ordered Cs₀.₅Rb₀.₅Br [P4/mmm, #123] by r2SCAN+rVV10 shifted to the HSE06 gap => RI (long-wavelength limit) 1.73, ion-clamped dielectric constant 2.99, n at 589 nm 1.76, optical birefringence (λ → ∞) 0.002, birefringence Δn at 589 nm 0.002, Abbe number (νd) 38
CsAg3Cd4F12 [Im-3] by r2SCAN shifted to the HSE06 gap => RI (long-wavelength limit) 1.62, ion-clamped dielectric constant 2.61, n at 589 nm 1.63, Abbe number (νd) 46, optical absorption edge at 1 μm⁻¹ (direct transitions only) 4.17 eV, computed absorption onset relative to the band gap 1.08 eV